Simulation summary

Calculations on Se_{O} in baddeleyite-type hafnium dioxide (O site with 3 Hf ligands, mean bond length 2.08 Å, net spin moment 0 μB when the charge is +4 and 1 μB when it is +3, metastable geometry at charge +4) with HSE06 (remark: it has rearranged away from the named sites; one charge is never the lowest (negative U); the host also self-traps holes; such energies were too low in their lab check) yield a vertical photoionization energy (hole release from charge +4) of 3.67 eV.
With HISS, we obtain for Ag_{Ge} in germanium (net magnetization 1 μB (q = -2), 0 μB (q = -3)) (remark: such values missed their lab check) a vertical photoionization energy (electron release from charge -3) of 0.26 eV, a vertical emission energy if radiative (hole capture at charge -3) of 0.81 eV and a vertical photoionization energy (hole release from charge -2) of 1.02 eV.